Computed values

| Crystal | Space group | Case | Theory | Remark | Result |
|---|---|---|---|---|---|
| Ge4SSeTe2 | R3m | neutral O interstitial, 32-atom cell | HISS | doubtful: the cells may differ in a second way, such as a distortion that only some of them made, so their differences needn't come from the stated change | calculated electronic gap between occupied and empty levels 0.169 eV |
| Zr4TiIn5 | P4/mmm | (110) surface, 4.4 Å film | HSE06 | - | WF 3.92 eV |
| barium sulfide Ba2S | No. 129 | P_S center, 1 out of 8 | r2SCAN | - | electronic density of states near the Fermi level (within about 0.4 eV) 0.723 states/eV per atom |
| tungsten diarsenide (WAs2) | No. 12 | Hf_W center, 1 out of 12 | r²SCAN+D3(BJ) | - | electronic density of states near the Fermi level (within about 0.4 eV) 0.372 states/eV per atom |